Simulation summary

scalar-relativistic CCSD(T) predicts that a free pair of neutral osmium and platinum atoms (lowest electronic state found, classical scattering by the repulsive part of the potential, by centre-of-mass energy) (remark: not checked against measurements; less sure, as one determinant describes the pair poorly) has a momentum-transfer cross section (at 100 eV) of 5.32 Å² and a momentum-transfer cross section (at 300 eV) of 3.67 Å².

scalar-relativistic MP2 predicts that an isolated pair of neutral C and V atoms (lowest electronic state found, classical scattering by the repulsive part of the potential, by centre-of-mass energy) (remark: not checked against measurements) has a momentum-transfer cross section (at 100 eV) of 1.85 Å², a momentum-transfer cross section (at 300 eV) of 1.08 Å², a momentum-transfer cross section (at 1000 eV) of 0.479 Å² and a momentum-transfer cross section (at 3000 eV) of 0.191 Å².

scalar-relativistic MP2 predicts that a free pair of neutral rhodium and lutetium atoms (lowest electronic state found, classical scattering by the repulsive part of the potential, by centre-of-mass energy) (remark: not checked against measurements; less sure, as one determinant describes the pair poorly; far from CCSD(T), as second order isn't enough) has a momentum-transfer cross section (at 100 eV) of 4.59 Å² and a momentum-transfer cross section (at 300 eV) of 3.14 Å².

scalar-relativistic ωB97M-V predicts that a free pair of neutral helium and iron atoms (lowest electronic state found, classical scattering by the repulsive part of the potential, by centre-of-mass energy) (remark: not checked against measurements) has a momentum-transfer cross section (at 100 eV) of 1.14 Å², a momentum-transfer cross section (at 300 eV) of 0.553 Å², a momentum-transfer cross section (at 1000 eV) of 0.221 Å² and a momentum-transfer cross section (at 3000 eV) of 0.0760 Å².